Simulation summary

Formula & Symmetry & Theory & Reflectance (450 nm) [%] & Reflectance (550 nm) [%] & Reflectance (633 nm) [%] & Reflectance (650 nm) [%] \\
\hline
BiAu$_4$Pd$_3$ & I4/mmm & r2SCAN meta-GGA & 56 & 62 & 64 & 65 \\
Sn$_2$Ag$_2$Ca & I4/mmm & r2SCAN meta-GGA & 50 & 44 & 42 & 41 \\
GaCr$_6$Si & Pm$\bar{3}$ & r2SCAN meta-GGA & 56 & 55 & 57 & 57 \\
IrRu$_5$W$_2$ & I4/mmm & r2SCAN meta-GGA & 66 & 66 & 66 & 67 \\
Ir$_3$Te$_4$Se$_2$ & C2/m & r2SCAN meta-GGA & 50 & 45 & 46 & 47 \\
InLa & P4/mmm & r2SCAN meta-GGA & 58 & 60 & 60 & 60 \\
NbCo3Ga2 & P4/mmm & r2SCAN meta-GGA & 45 & 50 & 49 & 50 \\
CuZr & Pm$\bar{3}$m & r2SCAN meta-GGA & 41 & 49 & 51 & 53 \\
CrB-type ScSi & Cmcm & r2SCAN meta-GGA & 44 & 41 & 41 & 42 \\
Bi$_2$La$_4$PTe & P2/m & r2SCAN+rVV10 & 37 & 35 & 32 & 32 \\
Al$_3$PtNi$_2$ & P4/mmm & r2SCAN meta-GGA & 48 & 39 & 38 & 41 \\
PtDySi & Pnma & r2SCAN meta-GGA & 40 & 45 & 46 & 46 \\
Al$_3$Ba & P6$_3$/mmc & r2SCAN meta-GGA & 55 & 54 & 57 & 57 \\
InAg$_4$P$_{10}$ & R3m & r2SCAN meta-GGA & 35 & 34 & 34 & 34 \\
Zn$_8$Au$_5$Pt & I$\bar{4}$ & r2SCAN meta-GGA & 77 & 80 & 82 & 82 \\
ZnCo & P4/nmm & r2SCAN meta-GGA & 53 & 57 & 59 & 61 \\
BiAu$_3$Pd$_4$ & I4/mmm & r2SCAN meta-GGA & 53 & 59 & 62 & 62 \\
Pt$_5$HfMg$_4$ & P4/mmm & r2SCAN meta-GGA & 48 & 65 & 71 & 72 \\
MnW$_2$B$_2$ & Immm & r2SCAN meta-GGA & 50 & 55 & 58 & 58 \\
Pt$_2$CoTe$_6$ & C2/m & r2SCAN+rVV10 & 45 & 47 & 47 & 46 \\
In$_6$LaSr & Pmm2 & r2SCAN meta-GGA & 63 & 63 & 63 & 63 \\
Ru$_3$ZrB$_2$ & P6/mmm & r2SCAN meta-GGA & 50 & 53 & 45 & 44 \\
RuMnTiGe & I$\bar{4}$m2 & r2SCAN meta-GGA & 51 & 50 & 52 & 51 \\
Ru$_2$NbTa$_3$ & Cmmm & r2SCAN meta-GGA & 61 & 63 & 61 & 60 \\
CdAg$_2$Mg & Fm$\bar{3}$m & r2SCAN meta-GGA & 69 & 49 & 73 & 80 \\
Mn$_2$PrSi$_2$ & I4/mmm & r2SCAN meta-GGA & 46 & 51 & 45 & 45 \\
GaNiSc & Pnma & r2SCAN meta-GGA & 51 & 53 & 54 & 54 \\
ZnAg$_3$Mg$_4$Sr$_2$ & P$\bar{4}$m2 & r2SCAN meta-GGA & 79 & 83 & 84 & 84 \\
PdGa3 & Cmcm & r2SCAN meta-GGA & 71 & 65 & 64 & 64 \\
Ca2Pd3GaSi4 & P-4m2 & r2SCAN meta-GGA & 42 & 47 & 57 & 59 \\
Sn$_2$YBa & P4/mmm & r2SCAN meta-GGA & 49 & 43 & 45 & 45 \\
CuPt$_3$Sr$_2$ & R$\bar{3}$m & r2SCAN meta-GGA & 51 & 57 & 56 & 56 \\